First-principles data

Formula & Symmetry & Case & Method & Remark & Resonant phonon-scattering frequency [THz] \\
\hline
4H-SiC & - & indium atom occupying a silicon lattice site (InSi), 4H polytype, hexagonal (h) Si site, charge -1 & r2SCAN + T-matrix & not checked against measurements; the defect's scattering is probably a little low; a weak resonance can come from the cell's size & 4.4 \\
C & Fd-3m & Au on C's site, neutral, 3 unpaired electrons & r2SCAN + T-matrix & not checked against measurements; leaves out scattering by the defect's spin or reorientation & 4.5 \\